First-principles data

## GaN, B_Ga-V_Ga associate, charge -1, spin 1, about C1 symmetry, nucleus: Ga with 4 N at 1.92 to 1.96 Å, 5.26 Å from the atom with the most spin
DD-PBE0 on HSE06 geometries results
remark: the isotropic part lacks core polarization
isotropic ⁶⁹Ga hyperfine coupling a: -46.9 MHz
axial ⁶⁹Ga hyperfine coupling b (A∥ = a + 2b): 0.41 MHz